Formula, Space group, Theory, Volume [Å³/atom]
triclinic RbHgPd₂F₈, P1̄, DFT (r2SCAN), 16.6
Ba3LuRu2O9, P63/mmc, DFT (r2SCAN), 14.3
Sr2VN3, Cmcm, DFT (r2SCAN), 16.9
tetragonal Ag₂TaSe₄, P4̄2m, r2SCAN+rVV10, 28.3
orthorhombic Sr₄Cu₃Zn, Pmm2, DFT (r2SCAN), 29.1
Cs2YMg3F12, R-3m, DFT (r2SCAN), 16.6
orthorhombic BaCu₂Ga₂Al, Cmcm, DFT (r2SCAN), 18.7
orthorhombic Ti₄Co₂Ge₅, Ibam, DFT (r2SCAN), 14.5